Calculated properties

DD-PBE0 on HSE06 geometries run on α-alumina, pair made of C substituting for Al and Zn substituting for Al, q = +2, S = 1, approximate C1 symmetry finished: net spin on all the Al atoms = -0.03 electrons, net spin on all the C atoms = 0.00 electrons, net spin on all the O atoms = 2.02 electrons, net spin on all the Zn atoms = 0.01 electrons
HSE06 hybrid DFT run on hexagonal lanthanum oxide (No. 164), pair made of Al substituting for La and N substituting for O, q = 0, S = 1/2, 6-fold coordinated O site with a mean La–O distance of 2.73 Å, approximate Cs symmetry (remark: this charge is never the stable one) finished: net spin on all the Al atoms = 0.00 electrons, net spin on all the La atoms = 0.05 electrons, net spin on all the N atoms = 0.88 electrons, net spin on all the O atoms = 0.07 electrons